First-principles data

[PBEsol on HSE06 geometries] 4H-SiC, gallium-beryllium pair (Ga_Si–Be_Si), 4H polytype, charge 0, spin 1/2, on the hexagonal site of Si and the hexagonal site of Si, about C1 symmetry, nucleus: Si with 4 C at 1.85 to 1.91 Å, 1.87 Å from the atom with the most spin (remark: not fully relaxed; probably depends on the cell's size; the isotropic part lacks core polarization): isotropic ²⁹Si hyperfine coupling a = 7.78 MHz, axial ²⁹Si hyperfine coupling b (A∥ = a + 2b) = -0.59 MHz